Simulation summary

formula	symmetry	system	theory	volume per atom [Å³ per atom]
CaAlSi	Imma	-	PBEsol	19.0
CoRu2Hf3	P4/mmm	-	PBEsol	16.0
LaAgZnAs2	P3m1	-	SOGGA	21.7
VCrNbC3	C2	-	MACE-MPA-0 (machine-learned potential)	9.7
LuWN3	Ama2	-	PET-OMAD-S (machine-learned potential)	13.9
AlMgY	Imma	-	HISS	22.8
Cu8NiCo	P2/m	-	PBEsol	11.1
Al2AuPt3Y2	P3m1	-	r2SCAN	19.0
CuPtAg	P4/nmm	-	MACE-MPA-0 (machine-learned potential)	15.1
Cu2ScMg	P63/mmc	-	PBEsol	16.3
TiSi3C4	Pmm2	(001)-plane biaxial strain: +1%	MS1	11.2
ordered Ga0.2Sc0.8N	Imm2	-	mBEEF	14.0
PtPd3As8	R-3	-	PET-OMAD-S (machine-learned potential)	17.9
InB3N4	Cm	-	PBEsol	8.6
Sc3Ga2N5	R-3m	-	PBEsol	10.4
ReBa2H7	Cm	(001)-plane biaxial strain: +1.6%	vdW-DF3-opt2	14.4